Simulation summary

Calculations on a carbon atom occupying an oxygen lattice site next to a boron atom occupying a silicon lattice site (C_O–B_Si) in α-quartz SiO2 in No. 154 (charge state +1) with r2SCAN (remark: such values missed their lab check) yield an initial-state O 1s core-level binding energy shift relative to the pristine crystal for an atom 3.2 Å from the defect center of 1.16 eV, an initial-state Si 2p core-level binding energy shift relative to the pristine crystal for an atom 3.2 Å from the defect center of 0.98 eV, an initial-state Si 2p core-level binding energy shift relative to the pristine crystal for an atom 3.4 Å from the defect center of 1.81 eV, an initial-state ΔEB(O 1s), defective minus perfect crystal, for a single atom 3.5 Å from the defect centre (lower signed value of 2 site types there) of 0.72 eV, an initial-state O 1s core-level binding energy shift relative to the pristine crystal for an atom 3.5 Å from the defect center (higher value of 2 inequivalent site types at that distance) of 0.79 eV and an initial-state Si 2p core-level binding energy shift relative to the pristine crystal for an atom 3.7 Å from the defect center of 0.82 eV.
With r2SCAN ΔSCF, we obtain for a Zn atom (with a share of the trapped electrons; neighbours O at 1.94, 1.99 and 1.99 Å; nearest metal In at 2.58 Å; 2.2 Å from the defect) at an O vacancy holding one H (charge -1; as H on metal; the missing O was bonded to 1 In and 3 Zn; nearest metals In at 1.4 Å, Zn at 2.2 Å, Zn at 2.4 Å, Zn at 3.0 Å and In at 3.2 Å) in amorphous InGaZnO4 (remark: not checked against measurements; a learned potential made the glass; metals trap two of the electrons, and in HSE06 such forms are almost never as stable as charge +1; includes a lasting rearrangement of the glass; without the cell's charged background, about 0.2 eV higher per unit of positive charge) an EB(Zn 2p) − ⟨EB(Zn 2p, defect-free film)⟩ of -0.54 eV.
With r2SCAN ΔSCF on r2SCAN+rVV10 geometries, we obtain for a C atom (bonded to H and 2 N; C-N 1.33 to 1.34 Å) of intact adsorbed 1,2,4-triazole on surface-hydroxylated m-HfO2(-111) (2.3 OH_t and 2.3 OH_br per nm²) (coverage 0.76 × 10¹⁴ cm⁻²) (remark: its lab check passed, but had no case like this) a C 1s binding energy (referenced to the vacuum level of the adsorbate-free surface, calibrated to one measured line) of 291.63 eV.